Task: estimate the r2SCAN meta-GGA result for the Mössbauer signal from 197Au nuclei in Zr-Fe-Au compound Zr2FeAu (P4/mmm).
Answer: quadrupole splitting (Au) -1.71 mm/s, field gradient Vzz (Au) -16.1 ×10²¹ V/m² and field gradient's asymmetry (Au) 0.00

Task: estimate the r2SCAN meta-GGA result for the Mössbauer signal from 197Au nuclei in Ti-Au-Ga compound Ti6AuGa5 (Immm).
Answer: quadrupole splitting (Au) -2.55 mm/s, field gradient Vzz (Au) -24.0 ×10²¹ V/m² and field gradient's asymmetry (Au) 0.09

Q: What does r2SCAN meta-GGA give for the 193Ir Mössbauer spectrum of Co2NiIr (I-4m2)?
A: The quadrupole splitting (Ir) is -0.07 mm/s, the field gradient Vzz (Ir) is -0.48 ×10²¹ V/m² and the field gradient's asymmetry (Ir) is 0.00.

Q: What does r2SCAN meta-GGA give for the Mössbauer signal from 197Au nuclei in Pd-Au-Bi compound Pd3Au4Bi (I4/mmm)?
A: The quadrupole splitting (Au) is -0.58 mm/s, the field gradient Vzz (Au) is -5.11 ×10²¹ V/m² and the field gradient's asymmetry (Au) is 0.67.

Task: estimate the r2SCAN meta-GGA result for the 197Au Mössbauer spectrum of MgAu4 (I4/m).
Answer: quadrupole splitting (Au) -0.66 mm/s, field gradient Vzz (Au) -5.53 ×10²¹ V/m² and field gradient's asymmetry (Au) 0.91

Q: What does r2SCAN meta-GGA give for the Mössbauer signal from 197Au nuclei in gold bismuth arsenide Au2BiAs (R-3m)?
A: The quadrupole splitting (Au) is 0.41 mm/s, the field gradient Vzz (Au) is 3.82 ×10²¹ V/m² and the field gradient's asymmetry (Au) is 0.00.

Q: What does r2SCAN meta-GGA give for the Mössbauer signal from 193Ir nuclei in Ta-Nb-Ir compound TaNb14Ir (Cmmm)?
A: The quadrupole splitting (Ir) is 0.48 mm/s, the field gradient Vzz (Ir) is 2.90 ×10²¹ V/m² and the field gradient's asymmetry (Ir) is 0.62.

Q: What does r2SCAN meta-GGA give for the Mössbauer signal from 197Au nuclei in Sr-Au-In compound Sr3AuIn3 (C2/m)?
A: The quadrupole splitting (Au) is -2.17 mm/s, the field gradient Vzz (Au) is -20.5 ×10²¹ V/m² and the field gradient's asymmetry (Au) is 0.04.

Q: What does r2SCAN meta-GGA give for the Mössbauer signal from 197Au nuclei in ytterbium palladium gold silicide Yb2Pd3AuSi4 (P-4m2)?
A: The quadrupole splitting (Au) is -0.10 mm/s, the field gradient Vzz (Au) is -0.95 ×10²¹ V/m² and the field gradient's asymmetry (Au) is 0.00.

Task: estimate the r2SCAN meta-GGA result for the 197Au Mössbauer spectrum of Ba2Pt3AuIn4 (P-4m2).
Answer: quadrupole splitting (Au) 2.49 mm/s, field gradient Vzz (Au) 23.5 ×10²¹ V/m² and field gradient's asymmetry (Au) 0.00

Q: What does r2SCAN meta-GGA give for the Mössbauer signal from 197Au nuclei in Pd-Pt-Au compound PdPt4Au2 (Cmmm)?
A: The quadrupole splitting (Au) is 0.28 mm/s, the field gradient Vzz (Au) is 2.60 ×10²¹ V/m² and the field gradient's asymmetry (Au) is 0.42.

Q: What does r2SCAN meta-GGA give for the Mössbauer signal from 193Ir nuclei in Ca-Mg-Ir-Sn compound CaMgIrSn (Cmc2_1)?
A: The quadrupole splitting (Ir) is 3.48 mm/s, the field gradient Vzz (Ir) is 22.6 ×10²¹ V/m² and the field gradient's asymmetry (Ir) is 0.02.

Task: estimate the r2SCAN meta-GGA result for the Mössbauer signal from 193Ir nuclei in Ti2Fe2RhIrAl2 (P-4m2).
Answer: quadrupole splitting (Ir) -0.12 mm/s, field gradient Vzz (Ir) -0.80 ×10²¹ V/m² and field gradient's asymmetry (Ir) 0.00

Q: What does r2SCAN meta-GGA give for the Mössbauer signal from 193Ir nuclei in La-Ir-Ag-In compound La2IrAgIn (P2_1/m)?
A: The quadrupole splitting (Ir) is -6.64 mm/s, the field gradient Vzz (Ir) is -39.5 ×10²¹ V/m² and the field gradient's asymmetry (Ir) is 0.75.

Q: What does r2SCAN meta-GGA give for the Mössbauer signal from 193Ir nuclei in Ta-Ni-Ir compound TaNiIr (Cmcm)?
A: The quadrupole splitting (Ir) is -1.88 mm/s, the field gradient Vzz (Ir) is -10.8 ×10²¹ V/m² and the field gradient's asymmetry (Ir) is 0.91.

Task: estimate the r2SCAN meta-GGA result for the Mössbauer signal from 193Ir nuclei in yttrium rhodium iridium boride YRhIrB2 (I-4m2).
Answer: quadrupole splitting (Ir) 3.16 mm/s, field gradient Vzz (Ir) 20.5 ×10²¹ V/m² and field gradient's asymmetry (Ir) 0.00

Q: What does r2SCAN meta-GGA give for the Mössbauer signal from 197Au nuclei in Ni-Pd-Au compound NiPdAu2 (P4/mmm)?
A: The quadrupole splitting (Au) is -0.21 mm/s, the field gradient Vzz (Au) is -1.83 ×10²¹ V/m² and the field gradient's asymmetry (Au) is 0.62.

Task: estimate the r2SCAN meta-GGA result for the 193Ir Mössbauer spectrum of ScRu2IrC (P4/mmm).
Answer: quadrupole splitting (Ir) -1.51 mm/s, field gradient Vzz (Ir) -9.79 ×10²¹ V/m² and field gradient's asymmetry (Ir) 0.00

Task: estimate the r2SCAN meta-GGA result for the 193Ir Mössbauer spectrum of YIrCuSi2 (I-4m2).
Answer: quadrupole splitting (Ir) -2.21 mm/s, field gradient Vzz (Ir) -14.3 ×10²¹ V/m² and field gradient's asymmetry (Ir) 0.00

Q: What does r2SCAN meta-GGA give for the 193Ir Mössbauer spectrum of UIrSi (Pnma)?
A: The quadrupole splitting (Ir) is 3.51 mm/s, the field gradient Vzz (Ir) is 22.4 ×10²¹ V/m² and the field gradient's asymmetry (Ir) is 0.32.

Task: estimate the r2SCAN meta-GGA result for the 193Ir Mössbauer spectrum of LaIrSn (Pnma).
Answer: quadrupole splitting (Ir) 4.75 mm/s, field gradient Vzz (Ir) 30.7 ×10²¹ V/m² and field gradient's asymmetry (Ir) 0.16

Task: estimate the r2SCAN+rVV10 result for the Mössbauer signal from 197Au nuclei in Rb2AuIBr6 (P2_1/c).
Answer: quadrupole splitting (Au) 0.55 mm/s, field gradient Vzz (Au) 5.14 ×10²¹ V/m² and field gradient's asymmetry (Au) 0.07

Task: estimate the r2SCAN meta-GGA result for the Mössbauer signal from 197Au nuclei in Zr-Nb-Au compound Zr2Nb2Au (I4/mmm).
Answer: quadrupole splitting (Au) -2.28 mm/s, field gradient Vzz (Au) -21.5 ×10²¹ V/m² and field gradient's asymmetry (Au) 0.00

Task: estimate the r2SCAN meta-GGA result for the Mössbauer signal from 197Au nuclei in tantalum gold carbide Ta2AuC (R-3m).
Answer: quadrupole splitting (Au) -3.85 mm/s, field gradient Vzz (Au) -36.3 ×10²¹ V/m² and field gradient's asymmetry (Au) 0.00